Computed values

According to r2SCAN+D3(BJ), a 2D sheet of trigonal Sc2S3 (space group P-3m1) (2-layer stack) has an electron affinity (EA) of 5.12 eV.

At the PET-OMAD-S (machine-learned potential) level, orthorhombic Pd3Au5 (space group Cmmm) shows a ΘD (elastic) of 199.6 K.

At the optB88-vdW level, the tetragonal Y3Pd2 (1 0 0) surface (space group P4/mbm) (film 7.7 angstroms in thickness) (remark: doubtful: it includes the strain energy of another functional's geometry) shows a specific surface energy of 1.35 J/m2.

At the mBEEF level, a phosphorus-on-tellurium substitution (site 1 of 3) in monoclinic Mg2CdTe3 (space group Cc) (site fraction 1/18) (remark: doubtful: it includes the strain energy of another functional's geometry) shows a substitution energy E_sub of 2.23 eV.

According to r2SCAN+SOC, the tetragonal HfTiAuCu (1 1 0) surface (space group P4mm) (film 11.6 angstroms in thickness) (remark: doubtful: it includes the strain energy of another functional's geometry) has a specific surface energy of 1.80 J/m2.

According to DFT-r2SCAN, monoclinic BaScCuTe3 (space group P21/m) has an effective mass of electrons of 0.55 m_0.

According to optB88-vdW, Ge substituting for Si (6-fold site) in BaAu6Si8 (space group R-3) (1 in 16) has an average DOS within approximately ±0.4 eV of the Fermi level of 0.363 states/eV per atom.

At the DFT-PBEsol level, IrPtGe4 (space group I41/amd) shows a stiffness matrix element C33 of 172.3 GPa, a stiffness matrix element C44 of 30.85 GPa, an isotropic Poisson ratio (VRH) of 0.421, a polycrystalline P-wave velocity of 4.086 km s⁻¹, an isotropic aggregate VS of 1.508 km s⁻¹ and a ΘD (elastic) of 196.4 K.

At the rVV10 level, a neutral Te vacancy (site 1 of 3) in W2Mo2S5Te3 (space group P3m1) (48-atom cell, from the pure elements) shows a formation enthalpy of 1.58 eV.

At the PET-OMat-S (machine-learned potential) level, Zr4PdPt3In8 (space group I4/mmm) shows an isotropic aggregate VS of 1.852 km s⁻¹ and a ΘD (elastic) of 228.1 K.

According to HSE03, a chlorine-on-sulfur substitution (next to 3 Al and 1 Zn) in cubic ZnAl5S8 (space group F-43m) (site fraction 1/32) (remark: doubtful) has an average DOS within approximately ±0.4 eV of the Fermi level of 0.146 states/eV per atom.

According to r2SCAN+D3(BJ)+SOC, the tetragonal NbAu4 (1 0 0) surface (space group I4/m) (film 9.6 angstroms in thickness) has a vacuum work function of 5.05 eV.

At the BEEF-vdW level, the monoclinic ZrTi4Ir (1 0 0) surface (space group C2/m) (film 12.1 angstroms in thickness) shows a vacuum work function of 3.64 eV.

At the DFT (LDA) level, the tetragonal HfGaAl (0 0 1) surface (space group P4/nmm) (film 20.9 angstroms in thickness) (remark: doubtful: it includes the strain energy of another functional's geometry) shows a specific surface energy of 1.77 J/m2.

According to DFT-r2SCAN, a neutral O interstitial in In2Ga2AlN5 (space group Cm) (30-atom cell, from the pure elements) has a formation enthalpy of 0.58 eV.

According to DFT-PBEsol, a neutral molybdenum-on-aluminum antisite defect (next to 8 Al, 2 Nb and 2 Ti) in tetragonal TiNbMo2Al12 (space group I4/mmm) (32-atom simulation cell, with respect to the elemental phases) has a formation enthalpy of 1.60 eV.

At the N12 level, the orthorhombic Rb3AuSn4 (1 0 0) surface (space group Pmmn) (film 17.7 angstroms in thickness) shows a VBM depth below vacuum of 2.73 eV.

According to DFT-PBEsol, the orthorhombic Cr5Fe3 (0 1 0) surface (space group Cmmm) (film 5.9 angstroms in thickness) (remark: doubtful) has a vacuum work function of 4.97 eV.

At the MS-PBEl level, a titanium-on-vanadium substitution (13-fold site) in a sheet of V3S2 (Ti doping level: 6.67%) (remark: doubtful) shows a vacuum work function of 4.15 eV.

According to DFT-PBEsol, the rhombohedral Ag3Cu (10-10) surface (space group R-3m) (film 8.1 angstroms in thickness) (remark: doubtful) has a vacuum work function of 4.48 eV.

At the HSEsol level, the tetragonal CrCu8 (0 0 1) surface (space group I4/mmm) (film 7.3 angstroms in thickness) shows a calculated bandgap of 0.00 eV.

According to DFT-r2SCAN, a neutral magnesium-on-lanthanum antisite defect in monoclinic MgLa2TiO6 (space group C2/m) (30 atoms/cell) has a net spin magnetic moment per cell of 1 μ_B and a maximum spin magnetic moment on a single atom of 0.447 μ_B.

According to DFT-r2SCAN, a silicon-on-arsenic substitution (next to 1 Al and 3 Ga) in tetragonal ordered Ga0.625Al0.375As (space group P-4m2) (site fraction 1/32) (remark: doubtful) has a substitution energy E_sub of 1.87 eV.

According to DFT-PBEsol, tetragonal WSiO4 (space group I41md) has a heat of formation of -2.20 eV per atom.